First-principles data

1. Fm-3m TaN(100) on Cc Cu2GeSe3(010): r²SCAN+rVV10 (remark: this method failed a lab check: work of separation) work of separation per unit area 1.52 J/m^2